DFT results

Within GGA-PBEsol, the (11-20) surface of Pb2CGe (R3m) (6.1 Å film) is found to have a work function of 3.3 eV.

Within SCAN+rVV10, MnIr3 (P63/mmc) (remark: not the ground state) is found to have a magnetic moment of 0.5 μB per atom.

Within PBEsol+DMFT, Hf4MnFe3 (P4/mmm) is found to have a calculated band gap of 0.0 eV.

The point defect Si(Al) (next to 6 Al, 2 Cu and 6 Ru) in Ru5CuAl6 (C2/m) (1 out of 12) was studied in r²SCAN, where its substitution energy equals -0.3 eV.

A neutral O vacancy (site 1 of 3) in Ba2Zr3O8 (C2/m) (26-atom cell, from the pure elements) was studied in GGA-PBEsol, where its formation energy equals 6.5 eV.

Within r²SCAN, the neutral point defect V(Bi) in BaAu3Bi3 (P63/m) (relative to the pure elements, supercell of 28 atoms) is found to have a formation energy of 0.9 eV.

The (100) surface of SrFeO2Cl (C2/m) (9.5 Å film) was studied in HSE (remark: not the ground state), where its magnetic moment equals 0.8 μB per atom.

Within DFT-LDA, the (11-20) face of NaIBr2 (P63/mmc) (6.9 Å thick) (remark: doubtful: it includes the strain energy of another functional's geometry) is found to have a surface energy of 0.2 J/m².

The neutral point defect Ag(Pd) in Pd3Ag2S (P4132) (24 atoms/cell) was studied in SCAN, where its density of states within about 0.4 eV of the Fermi level equals 0.315 states/eV per atom.

The point defect Cl(S) in Y4PSe2S (P2/m) (1 out of 4) was studied in r2SCAN+SOC, where its density of states within about 0.4 eV of the Fermi level equals 0.379 states/eV per atom.

CaAl2O4 (P21/m) was studied in GGA-PBEsol, where its onset of strong absorption (10 per μm) equals 5.835 eV, its reflectance at 589 nm equals 9.045 %, its refractive index at 589 nm equals 1.860, its extinction coefficient at 589 nm equals 0.000, its refractive index at 193 nm equals 2.264 and its extinction coefficient at 193 nm equals 0.295. When CaAl2O4 (P21/c) is measured, the refractive index is 1.643 (at 589 nm).

A nanosheet of RhTeBr (C2/m) (number of layers: 1) was studied in TASK, where its electron effective mass equals 0.43 electron masses.